DFT results

We ran RPA@r2SCAN on AlCu2Si (Fm-3m) and found that its E_form is 0.2 eV per atom.

We ran HSE06 on BaCsF3 (R3c) (on the lattice of FrBaF3) and found that its min. optical phonon freq. at Γ (imag. as negative) is 43.79 cm-1.

We ran HSE06 on HgMnS2 (P3m1) (on the lattice of CdHgS2) and found that its calculated E_gap is 1.0 eV.

We ran PBEsol on Cs4TlCl5 (I4) and found that its calculated E_gap is 4.2 eV.

We ran MS-B86bl on ordered HfSi0.75Ge0.25 (Pmm2) and found that its DOS within ~0.2 eV of EF is 0.329 states/eV per atom.

We ran SG4 on Ge2HfTaV2 (P4mm) and found that its average volume per atom is 15 Å3/atom.

We ran PET-MAD-S 1.6 (machine-learned potential) on GeIn2MgN4 (I-4) and found that its average volume per atom is 14 Å3/atom.

We ran r2SCAN on Nb2Mo4IrAl (Pm) and found that its average volume per atom is 16 Å3/atom.